DFT results

formula & space group & functional & phonon contribution to the Helmholtz free energy (T = 50 K) [meV per atom] & phonon contribution to the Helmholtz free energy (T = 100 K) [meV per atom] & phonon contribution to the Helmholtz free energy (T = 200 K) [meV per atom] & phonon contribution to the Helmholtz free energy (T = 298 K) [meV per atom] & phonon contribution to the Helmholtz free energy (T = 600 K) [meV per atom] & phonon contribution to the Helmholtz free energy (T = 1000 K) [meV per atom] \\
\hline
clinopyroxene CaZnGe₂O₆ & - & r²SCAN & 69 & 68 & 59 & 43 & -43 & -211 \\
C₂H₄LiNaO₅ & P-1, triclinic & r2SCAN+rVV10 & 160 & 158 & 149 & 135 & 64 & -72 \\
Ba2GaSbO6 & Fm-3m & r²SCAN & 56 & 54 & 44 & 25 & -72 & -256 \\
Ca1 La1 O6 Sb1 Sr1 & Pc, monoclinic & r²SCAN & 58 & 57 & 46 & 27 & -68 & -251 \\
ordered Mg₀.₂₅Hg₀.₇₅Te & P-43m, cubic & r2SCAN+rVV10 & 16 & 6 & -30 & -76 & -264 & -572 \\
Na₂Co(SeO₄)₂·2H₂O & P-1, triclinic & r2SCAN+U & 121 & 119 & 110 & 95 & 16 & -136 \\
Cl2 Li5 N1 & R-3m, rhombohedral & r²SCAN & 57 & 56 & 46 & 28 & -66 & -247 \\
Bi2 Pt4 Sb2 Ti3 & I-42m, tetragonal & r²SCAN & 28 & 23 & 2 & -31 & -173 & -422 \\
Ba2ZrF8 & Pnma & r²SCAN & 45 & 42 & 28 & 4 & -109 & -318 \\
Li1 O4 P1 V1 & Cmcm, orthorhombic & r2SCAN+U & 89 & 89 & 83 & 71 & 3 & -139 \\
As1 Cu1 Ga2 S2 & I-4m2, tetragonal & r²SCAN & 37 & 33 & 16 & -12 & -138 & -363 \\
Ba2 Cr1 N3 & P-1, triclinic & r²SCAN & 58 & 55 & 41 & 18 & -88 & -286 \\
Cr1 F1 O4 Y1 & C2/m, monoclinic & r²SCAN & 70 & 68 & 57 & 39 & -54 & -231 \\
iodosodalite (Na₄Al₃Si₃O₁₂I) & - & r²SCAN & 82 & 80 & 70 & 53 & -31 & -195 \\
Ag1 Bi1 La2 S5 & Pnma, orthorhombic & r²SCAN & 28 & 23 & 0.0 & -34 & -179 & -432 \\
As1 Ca1 F1 Zn1 & P4/nmm, tetragonal & r²SCAN & 33 & 30 & 13 & -15 & -143 & -372 \\
In1 P3 Sr3 & Pnma, orthorhombic & r2SCAN+rVV10 & 29 & 25 & 5 & -26 & -165 & -409 \\
Cd1 Se1 & P6₃mc, hexagonal & r2SCAN+rVV10 & 21 & 14 & -15 & -55 & -220 & -500 \\
Cs2 O4 W1 & Pnma, orthorhombic & r²SCAN & 49 & 42 & 18 & -16 & -158 & -401 \\
BaCdAs2O7 & P-1 & r²SCAN & 67 & 64 & 52 & 31 & -66 & -250 \\
Cu1 F6 Ga1 K1 & P2₁/c, monoclinic & r²SCAN & 49 & 46 & 32 & 9 & -101 & -304 \\
Cs2CoCl4 & Pnma & r2SCAN+U+rVV10 & 21 & 12 & -18 & -60 & -233 & -521 \\
KCoO2 & P4/nmm & r2SCAN+U & 55 & 53 & 41 & 21 & -79 & -268 \\
Ca1 O6 Ru1 Zr1 & P-31c, trigonal & r²SCAN & 63 & 61 & 50 & 33 & -59 & -235 \\